{"compound": "SrY₂Ni₄Ga₂", "space_group": "C2/m", "method": "r2SCAN meta-GGA", "elastic constant (C46) [GPa]": 12.5}
{"compound": "CuAgZn₂", "space_group": "P4/mmm", "method": "r2SCAN meta-GGA", "elastic constant (C11) [GPa]": 148, "elastic constant (C12) [GPa]": 102, "elastic constant (C13) [GPa]": 112, "elastic constant (C33) [GPa]": 129, "elastic constant (C44) [GPa]": 75.1, "elastic constant (C66) [GPa]": 67.2}
{"compound": "Cs₂ZnP₂Se₆", "space_group": "P1̄", "method": "r²SCAN+rVV10", "elastic constant (C44) [GPa]": 9.1, "elastic constant (C55) [GPa]": 6.6, "elastic constant (C66) [GPa]": 4.4, "elastic constant (C14) [GPa]": 3.6, "elastic constant (C15) [GPa]": 2.0, "elastic constant (C16) [GPa]": 0.2}
{"compound": "SrV3O8", "space_group": "C2/m", "method": "r²SCAN+U", "elastic constant (C11) [GPa]": 78.0, "elastic constant (C12) [GPa]": 43.5, "elastic constant (C13) [GPa]": 27.4, "elastic constant (C22) [GPa]": 175, "elastic constant (C23) [GPa]": 62.4, "elastic constant (C33) [GPa]": 109}
{"compound": "Rb₃PO₄", "space_group": "Pnma", "method": "r2SCAN meta-GGA", "elastic constant (C44) [GPa]": 20.3, "elastic constant (C55) [GPa]": 17.8, "elastic constant (C66) [GPa]": 22.2}
{"compound": "CrTi₂O₅", "space_group": "P1̄", "method": "r²SCAN+U", "elastic constant (C44) [GPa]": 90.2, "elastic constant (C55) [GPa]": 103, "elastic constant (C66) [GPa]": 96.9, "elastic constant (C14) [GPa]": -8.9, "elastic constant (C15) [GPa]": -16.7, "elastic constant (C16) [GPa]": -9.2}
{"compound": "Ca₄Ag₂Au", "space_group": "R3̄m", "method": "r2SCAN meta-GGA", "elastic constant (C11) [GPa]": 45.3, "elastic constant (C12) [GPa]": 28.1, "elastic constant (C13) [GPa]": 26.8, "elastic constant (C33) [GPa]": 47.2, "elastic constant (C44) [GPa]": 13.7, "elastic constant (C14) [GPa]": 2.7}
{"compound": "Ba₂InZrSe₅", "space_group": "Cmc2₁", "method": "r²SCAN+rVV10", "elastic constant (C11) [GPa]": 73.3, "elastic constant (C12) [GPa]": 25.3, "elastic constant (C13) [GPa]": 37.9, "elastic constant (C22) [GPa]": 58.7, "elastic constant (C23) [GPa]": 27.7, "elastic constant (C33) [GPa]": 67.3}
{"compound": "CrB-type MnB", "method": "r2SCAN meta-GGA", "elastic constant (C11) [GPa]": 439, "elastic constant (C12) [GPa]": 127, "elastic constant (C13) [GPa]": 158, "elastic constant (C22) [GPa]": 493, "elastic constant (C23) [GPa]": 126, "elastic constant (C33) [GPa]": 536}
{"compound": "HfZr₉Zn₂", "space_group": "P4/mmm", "method": "r2SCAN meta-GGA", "elastic constant (C11) [GPa]": 134, "elastic constant (C12) [GPa]": 80.3, "elastic constant (C13) [GPa]": 73.2, "elastic constant (C33) [GPa]": 140, "elastic constant (C44) [GPa]": 53.6, "elastic constant (C66) [GPa]": 64.7}
{"compound": "Be₃(PO₄)₂", "space_group": "C2/c", "method": "r2SCAN meta-GGA", "elastic constant (C46) [GPa]": 8.6}
{"compound": "Au3Zn2Al2", "space_group": "C2/m", "method": "r2SCAN meta-GGA", "elastic constant (C44) [GPa]": 34.6, "elastic constant (C55) [GPa]": 30.9, "elastic constant (C66) [GPa]": 43.2, "elastic constant (C15) [GPa]": 30.8, "elastic constant (C25) [GPa]": -16.2, "elastic constant (C35) [GPa]": 0.8}
{"compound": "SrAsS₃", "space_group": "P2₁/c", "method": "r²SCAN+rVV10", "elastic constant (C44) [GPa]": 24.2, "elastic constant (C55) [GPa]": 21.2, "elastic constant (C66) [GPa]": 17.8, "elastic constant (C15) [GPa]": -1.9, "elastic constant (C25) [GPa]": 0.2, "elastic constant (C35) [GPa]": 1.5}
{"compound": "CuP₁₀", "space_group": "P1̄", "method": "r²SCAN+rVV10", "elastic constant (C24) [GPa]": -28.1, "elastic constant (C25) [GPa]": 1.9, "elastic constant (C26) [GPa]": -6.7, "elastic constant (C34) [GPa]": -44.3, "elastic constant (C35) [GPa]": -2.7, "elastic constant (C36) [GPa]": -2.7}
{"compound": "Sr₂AlTiS₅", "space_group": "Cmc2₁", "method": "r2SCAN meta-GGA", "elastic constant (C44) [GPa]": 26.1, "elastic constant (C55) [GPa]": 42.2, "elastic constant (C66) [GPa]": 36.7}
{"compound": "Ba2ZrTe4", "space_group": "P21/m", "method": "r²SCAN+rVV10", "elastic constant (C11) [GPa]": 41.4, "elastic constant (C12) [GPa]": 13.0, "elastic constant (C13) [GPa]": 22.7, "elastic constant (C22) [GPa]": 36.1, "elastic constant (C23) [GPa]": 14.0, "elastic constant (C33) [GPa]": 52.3}
{"compound": "Zr₄AuGa₃", "space_group": "Pmm2", "method": "r2SCAN meta-GGA", "elastic constant (C11) [GPa]": 131, "elastic constant (C12) [GPa]": 125, "elastic constant (C13) [GPa]": 94.3, "elastic constant (C22) [GPa]": 185, "elastic constant (C23) [GPa]": 75.5, "elastic constant (C33) [GPa]": 243}
{"compound": "Li₆Nb₂O₇", "space_group": "P1̄", "method": "r2SCAN meta-GGA", "elastic constant (C24) [GPa]": -18.4, "elastic constant (C25) [GPa]": -11.0, "elastic constant (C26) [GPa]": -7.1, "elastic constant (C34) [GPa]": 5.2, "elastic constant (C35) [GPa]": -7.1, "elastic constant (C36) [GPa]": -12.6}
{"compound": "Ag2RuO2F4", "space_group": "C2/m", "method": "r²SCAN+rVV10", "elastic constant (C46) [GPa]": 0.7}
{"compound": "Mn₂VAl", "space_group": "P4/mmm", "method": "r2SCAN meta-GGA", "elastic constant (C11) [GPa]": 251, "elastic constant (C12) [GPa]": -7.0, "elastic constant (C13) [GPa]": 77.4, "elastic constant (C33) [GPa]": 175, "elastic constant (C44) [GPa]": 121, "elastic constant (C66) [GPa]": 52.4}
{"compound": "Fe₃Ni₃Ga₂", "space_group": "Pmmm", "method": "r2SCAN meta-GGA", "elastic constant (C44) [GPa]": 93.3, "elastic constant (C55) [GPa]": 133, "elastic constant (C66) [GPa]": 116}
{"compound": "In₃CrO₆", "space_group": "R3̄", "method": "r²SCAN+U", "elastic constant (C11) [GPa]": 291, "elastic constant (C12) [GPa]": 126, "elastic constant (C13) [GPa]": 135, "elastic constant (C33) [GPa]": 240, "elastic constant (C44) [GPa]": 71.8, "elastic constant (C14) [GPa]": -6.2}
{"compound": "Au₃GaAl₂", "space_group": "P2₁/m", "method": "r2SCAN meta-GGA", "elastic constant (C46) [GPa]": 0.5}
{"compound": "Rb₅SiO₄(OH)", "space_group": "C2/m", "method": "r2SCAN meta-GGA", "elastic constant (C11) [GPa]": 59.4, "elastic constant (C12) [GPa]": 20.8, "elastic constant (C13) [GPa]": 23.8, "elastic constant (C22) [GPa]": 49.4, "elastic constant (C23) [GPa]": 24.9, "elastic constant (C33) [GPa]": 57.0}